Calculated properties

## gas-phase dissociative electron attachment e⁻ + PHMe2 → PMe2 + H⁻
r2SCAN-D4//ωB97X-D3(BJ) results
remark: not checked against measurements
0 K thermochemical limit for the reaction: 2.54 eV

## beta-trisilicon tetranitride [P6_3/m], C-P pair (CN–PSi), charge +1, spin 1/2, on the N site with 3 Si at a mean 1.73 Å, about Cs symmetry, nucleus: N with 1 P at 1.66 Å and 2 Si at 1.78 Å, 2.77 Å from the atom with the most spin, mean of 2 alike
DD-PBE0 on HSE06 geometries results
¹⁴N isotropic hyperfine coupling constant: 3.58 MHz
axial part b of the ¹⁴N hyperfine interaction (A∥ = a_iso + 2b): 1.28 MHz
C_Q(¹⁴N): -3.18 MHz
Voronoi spin population of the atom: 0.019 electrons

## TiN(111), with a full layer of NH in the places of the next N, (dimethylamino)trimethylsilane adsorbed, 0.93 nm² cell
r2SCAN+rVV10 results
remark: not checked against measurements
adsorption energy of the intact molecule, negative when bound: -0.66 eV

## aluminum adlayer on IrAl(110) with mixed Al/Ir termination, surface cell area 1.02 nm²
rev-vdW-DF2 results
remark: not checked against measurements; lies above a mixture of thinner and denser layers in rev-vdW-DF2
mean energy of formation per adsorbate from Al(s) at 5.9 per nm²: -0.59 eV
mean energy of formation per adsorbate from Al(s) at 7.8 per nm²: -0.51 eV

## amorphous multicomponent oxide with In, Ga and Zn cations in a mole ratio of 1:3:6, Zn atom (neighbours O at 1.95, 2.02, 2.13 and 2.32 Å; H at 1.62 Å; nearest metal Ga at 2.76 Å; 1.62 Å from the defect) at an O vacancy holding one H (charge -1; as H on metal; the missing O was bonded to 2 Ga and 1 Zn; nearest metals Ga at 1.8 Å, Zn at 2.0 Å, Ga at 2.4 Å, Zn at 2.5 Å and Zn at 3.1 Å)
LAK ΔSCF on r2SCAN geometries results
remark: not checked against measurements; a learned potential made the glass; it may ionize in a larger cell; metals trap two of the electrons, and in HSE06 such forms are almost never as stable as charge +1; without the cell's charged background, about 0.2 eV higher per unit of positive charge
Zn 2p core-level shift (CLS) from the mean Zn binding energy in the pristine film: -0.03 eV

## gaseous Re(OH)2, name: dihydroxorhenium
B2GP-PLYP-D3(BJ)//ωB97X-D3(BJ) results
remark: not checked against measurements
VDE of the anion: 1.66 eV

## electron-induced loss of a singly charged chlorine cation from gas-phase AlCl2(NiPr2) leaving neutral AlCl(NiPr2) and 2 free electrons
PBE0-D3(BJ)//ωB97X-D3(BJ) results
remark: not checked against measurements
0 K thermochemical limit for the reaction: 17.94 eV

## tungsten silicide (WSi2) [I4/mmm], unsupported (001) film with a thickness of 0.39 nm, made, 3-atomic-layer slab, Si-terminated on both sides, unrelaxed spacing of 1.29 Å to the subsurface W layer
DFT (r2SCAN) results
remark: a lower magnetic state may have been missed
N(E_F): 0.914 states/(eV atom)

## bare CoSi2(111), ending in a Si-Co-Si trilayer, surface Si atom (bonded to 3 Co and 3 Si, and to Se of the adsorbate; level with the adsorbate-free surface's top heavy atom) beside reacted H2Se (split into HSe (on Co and Si) and H (on Co)), coverage 0.91 per nm²
RPBE ΔSCF on r2SCAN+rVV10 geometries results
remark: its lab check passed, but had no case like this; other products may be lower
Si 2p3/2 core-electron binding energy (CEBE) from E_F on a scale anchored to one measured line: 99.42 eV
XPS chemical shift of Si 2p3/2 from the substrate component: -0.07 eV

## amorphous SiO2, reaction Si-O + NH3 → Si-NH2 + H-O of one molecule with one Si-O bond, at one 1.63 Å bond picked for a low transition state, with the attacked Si bonded to 4 O, and the leaving O to 2 Si at an angle of 143° to the bond
rev-vdW-DF2 on r2SCAN+rVV10 geometries results
remark: the same calculation in r2SCAN+rVV10 missed its lab check on reaction energies; a learned potential made the glass
net reaction energy E_rxn (reference: molecule in vacuum and empty glass matrix, negative values favorable): -0.21 eV

## ferroelectric orthorhombic zirconium(IV) oxide, Zr-site Gd (GdZr), μ_i = μ_i(pure element) for every species
r2SCAN with HSE06 band edges results
remark: the guest's 4f shell is frozen; not checked against measurements
defect formation energy at mid-gap: 0.98 eV
thermodynamically stable charge state at E_F = E_VBM + E_g/2: -1 e

## (111) surface of silicon with one F atop every top-layer Si atom, etch step (*Si)2SiF2 + HF(g) → (*Si)SiF3 + *SiH (HF breaking the Si-Si back bond; once the site has reacted with 1 F2), 1.15 nm² surface cell
r2SCAN+rVV10 results
remark: this method missed its lab check on barriers; an adsorbed atom starts beneath the surface
activation barrier relative to the adsorbed state: 1.21 eV
energy of the TS referenced to the separated reactants: 0.98 eV
max_(i<j) (E_j − E_i) along the reaction path: 1.21 eV

## amorphous multicomponent oxide with In, Ga and Zn cations in a mole ratio of 5:1:6, O atom (bonded to 3 In and 1 Zn; 3.96 Å from the defect) at an O vacancy holding two H (charge 0; as two H on metals; the missing O was bonded to 2 In and 1 Ga; nearest metals Ga at 1.8 Å, In at 2.1 Å, Zn at 3.0 Å, In at 3.2 Å and Zn at 3.4 Å)
DFT (r2SCAN) results
remark: not checked against measurements; a learned potential made the glass; includes a lasting rearrangement of the glass; with the core hole its sign may differ
initial-state chemical shift of the O 1s binding energy from its mean in the defect-free film: 0.22 eV
O 1s binding energy shift in the initial-state approximation, relative to the same atom without the defect: -0.02 eV

## In–Te pair (neutral atoms, isolated), lowest electronic state found, classical scattering, repulsive part of the potential, vs. center-of-mass energy
scalar-relativistic PBE0 results
remark: not checked against measurements
momentum-transport cross section for collisions at 100 eV: 5.53 Å²
momentum-transport cross section for collisions at 300 eV: 3.63 Å²
momentum-transport cross section for collisions at 1000 eV: 2.07 Å²
momentum-transport cross section for collisions at 3000 eV: 1.12 Å²

## the reaction BC* → B* + C* on Ir(111)
harmonic transition-state theory on RPBE//rev-vdW-DF2 results
log₁₀ of the forward rate constant k_f (s⁻¹) at 200 °C: 2.6
log₁₀ of the forward rate constant k_f (s⁻¹) at 300 °C: 4.4
log₁₀ of the forward rate constant k_f (s⁻¹) at 400 °C: 5.7
log10 of the reverse reaction rate per site in s⁻¹ at unit coverages and 300 °C: 2.1

## rutile-type TiO2 with 1 Hf substituted for Ti per 8 formula units, single-domain (110) film, 0% epitaxial strain, C2/m phase, parent rutile axes a ≤ b, T = 0 K, fixed strain
DFT (LDA) results
remark: the same calculation in r2SCAN+rVV10 missed its lab check; for one orientation of the dopants; undoped rutile TiO2 comes out much too soft
out-of-plane dielectric constant between fields of ±1 MV/cm: 124
field-induced polarization perpendicular to the film at 1 MV/cm: 10.93 μC/cm2
energy density ∫E dP on charging to 1 MV/cm along the surface normal: 5.17 J/cm³

## gaseous SeCl(SMe), name: chloro(methanethiolato)selenium
binary-encounter-Bethe (BEB) theory on Hartree-Fock orbitals with an ωB97M-V threshold results
remark: not checked against measurements
Maxwellian electron-impact ionization rate coefficient at T_e = 2 eV: 4.9e-16 m³/s
Maxwellian electron-impact ionization rate coefficient at T_e = 3 eV: 3.6e-15 m³/s
Maxwellian electron-impact ionization rate coefficient at T_e = 5 eV: 2.1e-14 m³/s
Maxwellian electron-impact ionization rate coefficient at T_e = 10 eV: 1e-13 m³/s

## reaction IrOF2⁺(g) → IrOF⁺(g) + F(g)
ωB97M-V//ωB97X-D3(BJ) results
remark: not checked against measurements
energy of dissociation at 0 K: 3.30 eV

## deposition of NiSi2(s) from Ni(CH2CHCH2)2(g) and 2 SiH4(g), releasing 3 C2H2(g) and 6 H2(g)
RPBE//rev-vdW-DF2 results
remark: this method missed its lab check, putting depositions too far uphill
reaction energy without zero-point or thermal corrections: 4.89 eV
free energy of reaction, ΔG_r, at 200 °C and a partial pressure of 1 bar for each gas: 0.52 eV
free energy of reaction, ΔG_r, at 300 °C and a partial pressure of 1 bar for each gas: -0.25 eV
free energy of reaction, ΔG_r, at 400 °C and a partial pressure of 1 bar for each gas: -1.03 eV

## Si substituting for Mo at the coincidence interface of tetragonal MoSi2(110) with β-Si3N4(0001), Si3N4 strained 3.1% and 2.8% to fit a 3:1 surface-cell match at 29.9°, antisite density one per 0.53 nm²
DFT (PBEsol) results
remark: not checked against measurements; an idealized interface, with no sites tried inside the Si3N4; the two sides sheared, so it depends on the coverage
lowest segregation energy, referenced to a substitutional site in bulk MoSi2 (negative values favour segregation): -4.17 eV

## indium gallium zinc oxide (InGaZnO4) [P2/m], Li-N pair (LiZn–NO), Ga and Zn ordered in rows, charge -1, spin 1/2, on the O site with 2 Ga and 2 Zn at a mean 2.03 Å, about Cs symmetry, nucleus: Li with 4 O at 1.89 to 2.03 Å, part of the defect, 2.57 Å from the atom with the most spin
DD-PBE0 on HSE06 geometries results
⁷Li isotropic hyperfine coupling constant: -0.79 MHz
anisotropic ⁷Li hyperfine constant b (A∥ = a + 2b): 2.05 MHz
⁷Li quadrupole coupling constant (QCC): 0.07 MHz
Voronoi spin population of the atom: 0.010 electrons

## freestanding HfO2 membrane with (111) faces and 4 cation layers, derived from the polar oIII polymorph (Pca2_1), polar axis along c, clean surfaces
one-shot HSE06 on r2SCAN+rVV10 orbitals and geometries results
remark: not checked against measurements; the k-mesh can miss a band edge
electron affinity from the bulk CBM at the positive polar surface: 1.04 eV
E_vac − E_CBM(bulk) at the negative polar face: 2.80 eV

## Mo3Al [Pm-3n], free-standing 0.75 nm thick (111) film, 11 atomic layers, both faces Al-terminated
RPBE on rescaled r2SCAN geometries results
remark: this method missed its lab check on elements' work functions
workfunction ϕ: 4.04 eV

## wurtzite GaN [P63mc], Rh on Ga's site, in its lowest form at each charge
hybrid DFT (HSE06) results
remark: not checked against measurements
(0/-1) charge transition level above the VBM at -1.5% hydrostatic volume change: 2.111 eV
(0/-1) charge transition level above the VBM at +1.5% hydrostatic volume change: 2.024 eV
Fermi level above E_V at which the stable charge state changes between 0 and -1, with -2% biaxial strain in the (001) plane: 1.926 eV
Fermi level above E_V at which the stable charge state changes between 0 and -1, with +2% biaxial strain in the (001) plane: 2.049 eV
(0/-1) charge transition level above the VBM at -1% strain under uniaxial stress along [100], most favorable defect orientation: 2.011 eV
(0/-1) charge transition level above the VBM at +1% strain under uniaxial stress along [100], most favorable defect orientation: 2.056 eV